## gaseous InMe(NH2), name: amido(methyl)indium
ωB97X-D3(BJ) results
In-C distance: 2.184 Å
In-N distance: 2.035 Å
C-In-N angle: 115 degrees

## gaseous In(tBu)Cl2
PBE0-D3(BJ) results
In-C distance (centre to ligand): 2.181 Å
In-Cl distance (centre to ligand): 2.334 Å
intrinsic atomic orbital charge on the central In: 0.92 e
Bader charge on the central In: 1.40 e

## the transition state of the gas-phase ligand exchange In(CH3)3 + SiH2I2 → In(CH3)2I + SiH2ICH3, singlet path
ωB97X-D3(BJ) results
In-C distance (breaking bond): 2.40 Å
In-C Mayer bond order (breaking bond): 0.42
Si-I distance (breaking bond): 2.52 Å
Si-I Mayer bond order (breaking bond): 0.89
In-I distance (forming bond): 2.83 Å
In-I Mayer bond order (forming bond): 0.46

## gaseous InMe3(NH3)
PBE0-D3(BJ) results
In-C distance (centre to ligand): 2.178 Å
In-N distance (centre to ligand): 2.433 Å
intrinsic atomic orbital charge on the central In: 0.93 e
Bader charge on the central In: 1.29 e

## intermediate complex in the ligand exchange In(CH3)3 + AlH(CH3)2 → InH(CH3)2 + Al(CH3)3 in the gas phase, on the singlet surface, new bonds made with the old ones still present
ωB97X-D3(BJ) results
In-C distance (bond that the reaction breaks): 2.44 Å
In-C Mayer bond order (bond that the reaction breaks): 0.40
Al-H distance (bond that the reaction breaks): 1.76 Å
Al-H Mayer bond order (bond that the reaction breaks): 0.52
In-H distance (bond that the reaction forms): 1.89 Å
In-H Mayer bond order (bond that the reaction forms): 0.40

## intermediate of the gas-phase ligand exchange InCp + AlCl3 → InCl + AlCpCl2, on the singlet surface, new bonds made with the old ones still present
ωB97X-D3(BJ) results
In-C distance (bond that the reaction breaks): 3.01 Å
In-C Mayer bond order (bond that the reaction breaks): 0.30
Al-Cl distance (bond that the reaction breaks): 2.19 Å
Al-Cl Mayer bond order (bond that the reaction breaks): 0.87
In-Cl distance (bond that the reaction forms): 2.74 Å
In-Cl Mayer bond order (bond that the reaction forms): 0.34

## the product complex of the gas-phase ligand exchange In(CH3)3 + SiH2I2 → In(CH3)2I + SiH2ICH3, singlet
ωB97X-D3(BJ) results
In-C distance (bond that the reaction breaks): 4.10 Å
In-C Mayer bond order (bond that the reaction breaks): 0.00
Si-I distance (bond that the reaction breaks): 3.95 Å
Si-I Mayer bond order (bond that the reaction breaks): 0.03
In-I distance (bond that the reaction forms): 2.69 Å
In-I Mayer bond order (bond that the reaction forms): 0.88

## gaseous InMe2(OtBu)⁺, doublet, cation of: (tert-butoxo)dimethylindium
ωB97X-D3(BJ) results
In-C distance (center to ligand): 2.092 Å
In-O distance: 2.279 Å
C-In-C angle: 162 degrees
smallest C-In-O angle: 98 degrees
largest C-In-O angle: 100 degrees

## gaseous In(CF3)2, name: bis(trifluoromethyl)indium
ωB97X-D3(BJ) results
In-C distance (center to ligand): 2.261 Å
C-In-C angle: 113 degrees

## gaseous InMe3(NHMe2)
PBE0-D3(BJ) results
In-C distance (centre to ligand): 2.180 Å
In-N distance (centre to ligand): 2.414 Å
intrinsic atomic orbital charge on the central In: 0.91 e
Bader charge on the central In: 1.28 e

## product-side complex on the gas-phase ligand-exchange pathway from In(CH3)3 + AlH3 to InH(CH3)2 + AlH2(CH3), 2S+1 = 1
ωB97X-D3(BJ) results
In-C distance (bond that the reaction breaks): 4.04 Å
In-C Mayer bond order (bond that the reaction breaks): 0.00
Al-H distance (bond that the reaction breaks): 1.73 Å
Al-H Mayer bond order (bond that the reaction breaks): 0.58
In-H distance (bond that the reaction forms): 1.96 Å
In-H Mayer bond order (bond that the reaction forms): 0.35

## gaseous InPhCl2
PBE0-D3(BJ) results
In-C distance (centre to ligand): 2.110 Å
In-Cl distance (centre to ligand): 2.322 Å
intrinsic atomic orbital charge on the central In: 0.98 e
Bader charge on the central In: 1.47 e

## gaseous InEt3⁻, doublet, anion of: triethylindium
ωB97X-D3(BJ) results
In-C distance (center to ligand): 2.233 Å
smallest C-In-C angle: 105 degrees
largest C-In-C angle: 110 degrees